compound, symmetry, system, functional, remark, result
RuRhCoAl, No. 156, -, DFT-r2SCAN, -, lattice parameter along the a axis 2.744 Å; unit-cell parameter c 8.098 Å; crystal density 9.117 g/cc; average nearest-neighbour interatomic distance 2.542 Å; minimum nearest-neighbour distance 2.535 Å
Ir2Rh3, No. 11, "(010)-oriented surface, 5.7 Å slab", DFT-HSE06, -, calculated bandgap 0.00 eV
FrLiHgS2, No. 119, -, DFT-PBEsol, -, ΔHf -0.90 eV/atom
HfPd5Cu2, No. 139, "(100)-oriented surface, 6.0 Å slab", DFT-HSE06, doubtful: it includes the strain energy of another functional's geometry, E_surf 1.72 J/m^2
Rb2In2As2O, C2/m, "S substituting for O, 1 in 4", DFT-r2SCAN, -, calculated largest energy gap near the Fermi level 1.224 eV; calculated E_gap (HOMO-LUMO) 1.224 eV
HfGe3Si2N8, No. 12, "neutral Hf on the Si site (Hf_{Si}), 28-atom simulation cell", DFT-HSE06, -, calculated largest energy gap near the Fermi level 1.834 eV; calculated E_gap (HOMO-LUMO) 1.834 eV
La2BiTe, R-3m, "Se substituting for Te, 1 in 7", DFT-HSE06, -, density of electronic states g(E) within roughly 0.4 eV on either side of the Fermi level 0.375 states/eV per atom
Ca2Ni4AlSi3, C222, "Ge substituting for Si (4-fold site), 1 in 9", DFT-PBEsol, -, substitutional energy 0.21 eV
Sc2GaAlN4, Pm, "Cd substituting for Ga, 1 in 4", DFT-HSE06, -, calculated largest energy gap near the Fermi level 2.320 eV; calculated E_gap (HOMO-LUMO) 1.187 eV; net magnetic moment of the simulation cell (spin only) 1 Bohr magnetons; maximum site-projected spin moment 0.551 Bohr magnetons
CdHg2S3, No. 119, "(100)-oriented surface, 8.3 Å slab", vdW-DF2, -, CBM depth below vacuum 5.18 eV
Ta2CoNi5Al4, No. 139, -, DFT-r2SCAN, -, mean atomic volume 12.4 Å³ per atom
Pb3STeSe, No. 5, -, WC, doubtful: it includes the strain energy of another functional's geometry, enthalpy of mixing ΔH_mix from the C2/m end members Pb3SSe2 and Pb3STe2 11.49 meV atom⁻¹
magnesium chromate (MgCrO4), No. 12, "P-on-O substitution (P_{O}) (site 3 of 5), on 1 of 32 sublattice sites", DFT (LDA), -, net magnetic moment of the simulation cell (spin only) 2.988 Bohr magnetons; maximum site-projected spin moment 0.880 Bohr magnetons
InGa7P7As, No. 8, "neutral As on the P site (As_{P}) (site 3 of 4), 32-atom simulation cell", DFT-HSE06, -, average outward breathing displacement of the defect's nearest neighbours 0.062 Å; largest displacement of a host atom 0.065 Å
MgPb2S2Se, No. 156, -, r²SCAN+rVV10, -, CBM effective mass 0.28 m0
potassium trifluorostannate(II) (KSnF3), No. 148, "(10-11)-oriented surface, 21.4 Å slab", DFT-HSE06, -, E_surf 0.23 J/m^2
SrMg2PtIn, I4mm, "neutral In-on-Pt antisite, 25-atom cell, from the pure elements", r²SCAN+SOC, doubtful: it includes the strain energy of another functional's geometry, E_form 1.26 eV
Ba2SnTe3, C2/c, -, DFT-HSE06, -, mean atomic volume 40.7 Å³ per atom
Ti2TaCo3, No. 123, "Nb-on-Ti substitution (Nb_{Ti}), on 1 of 8 sublattice sites", DFT-HSE06, -, density of electronic states g(E) within roughly 0.4 eV on either side of the Fermi level 0.737 states/eV per atom
Sr2MgPd3Ge4, No. 21, "Ba-on-Sr substitution (Ba_{Sr}), on 1 of 6 sublattice sites", r²SCAN+SOC, doubtful: it includes the strain energy of another functional's geometry, substitutional energy 0.19 eV
MnFe3B4, No. 25, "Ru-on-Fe substitution (Ru_{Fe}) (site 3 of 3), on 1 of 12 sublattice sites", DFT-r2SCAN, doubtful, substitutional energy 0.19 eV
cadmium metagermanate (CdGeO3), No. 15, "(001)-oriented surface, 10.5 Å slab", DFT-PBEsol, -, valence band maximum below the vacuum level 6.63 eV
LaYCu2Si2, No. 164, -, PET-OMat-S (machine-learned potential), -, VRH shear modulus G 52.59 GPa; Hill-averaged Young's modulus 131.4 GPa; stiffness matrix element C11 180.3 GPa; stiffness matrix element C12 52.89 GPa; stiffness matrix element C13 59.78 GPa; stiffness matrix element C33 104.4 GPa
Sr2Ag2Ga, No. 15, "(100)-oriented surface, 15.0 Å slab", HISS, doubtful, density of electronic states g(E) within roughly 0.2 eV on either side of the Fermi level 0.452 states/eV per atom